Ir2Nb5Zr (space group P-4m2) by LDA → mean density of states in a window of roughly ±0.2 eV centred on EF 0.659 states/eV per atom
Cd2HgSSe2 (space group P-3m1) by HSE (remark: doubtful: it includes the strain energy of another functional's geometry) → formation energy per atom -0.41 eV/atom
AlGaIn2N4 (space group Amm2), [100] axis strained uniaxially by -0.5% by WC → calculated band gap 0.62 eV
Al8Pt3NiRu4 (space group I4/mmm) by WC → mean density of states in a window of roughly ±0.4 eV centred on EF 0.218 states/eV per atom
NiFeZr6 (space group I4/mmm) by r²SCAN → formation energy per atom -0.08 eV/atom
TaW5Mo (space group Fmm2) by r²SCAN → formation energy per atom -0.03 eV/atom
Zn4Sc3 (space group I4/mmm) by BLYP (remark: doubtful: it includes the strain energy of another functional's geometry) → formation energy per atom -0.19 eV/atom
CsTlLi2Br4 (space group I-42m) by HSE → calculated minimum direct band gap 4.756 eV
W2TaS4Se2 (space group P3m1) by r²SCAN+D3(BJ) → cell parameter a 3.259 Å, c lattice constant 19.36 Å, mass per unit volume 7.784 g/cm3, average nearest-neighbor distance 2.468 Å, minimum distance from S to its nearest neighbors 2.425 Å, d_max from S to its first coordination shell 2.426 Å
Pd2Co3Fe3 (space group P4mm) by MACE-MPA-0 (machine-learned potential) → frequency of the lowest Γ-point optical mode (negative values denote imaginary frequencies) 74.61 cm-1
BiOsCa2O6 (space group R-3) by HSE → cell parameter a 5.855 Å, mass per unit volume 6.940 g/cm3, average nearest-neighbor distance 2.079 Å, minimum distance from O to its nearest neighbors 1.973 Å, d_max from O to its first coordination shell 1.973 Å
Ti3MoSe8 (space group P-3m1) by BEEF-vdW (remark: doubtful: it includes the strain energy of another functional's geometry) → formation energy per atom -0.90 eV/atom
Pt4VGe3 (space group I4/mmm), fixed VRu4Ge3 cell by SCAN → mean density of states in a window of roughly ±0.2 eV centred on EF 0.395 states/eV per atom, spin polarization near the Fermi level 24.98 %, maximum spin magnetic moment on a single atom 1.857 μ_B
Sn4AgAuPd2 (space group P-3m1), [0001] axis strained uniaxially by +1% by HSE12 → volume per atom 21.4 Å³/atom
AlNi3U2 (space group P6_3/mmc), [11-20] axis strained uniaxially by +1.6% by SevenNet-0 (machine-learned potential) → volume per atom 15.2 Å³/atom
Sc2MgSiO6 (space group R-3) by MN12-SX (remark: doubtful) → effective mass of electrons 1.64 mₑ
CoIr2Nb (space group Amm2) by MACE-MPA-0 (machine-learned potential) → formation energy per atom -0.42 eV/atom
La2PAs (space group P4/mmm) by r²SCAN-L → volume per atom 28.6 Å³/atom
In2NiIr2Ti3Si (space group Amm2), ordered Pm structure with 55% unlike-atom pairs by SevenNet-0 (machine-learned potential) (remark: doubtful: a label or description may not fit the structure that was computed) → energy relative to the Amm2 ordering 39.27 meV atom⁻¹
UCo5Si3 (space group P4/mmm) by PET-OMat-S (machine-learned potential) → Hill shear modulus 82.33 GPa, Young's modulus (Voigt–Reuss–Hill average) 211.2 GPa, single-crystal elastic constant C11 268.0 GPa, single-crystal elastic constant C12 61.73 GPa, single-crystal elastic constant C13 138.2 GPa, single-crystal elastic constant C33 259.9 GPa
Co8Zr3Sc (space group R3m) by GGA-PBEsol → mean density of states in a window of roughly ±0.4 eV centred on EF 1.245 states/eV per atom
Sn2InAu9 (space group P4/mmm) by r²SCAN → mean density of states in a window of roughly ±0.4 eV centred on EF 0.330 states/eV per atom
Sc3TeS2 (space group P-3m1), at 3 GPa by rev-vdW-DF2 → mean density of states in a window of roughly ±0.4 eV centred on EF 0.586 states/eV per atom
RhZnF6 (space group P-3) by optPBE-vdW (remark: doubtful: it includes the strain energy of another functional's geometry) → energy relative to the R-3 ordering 114.4 meV atom⁻¹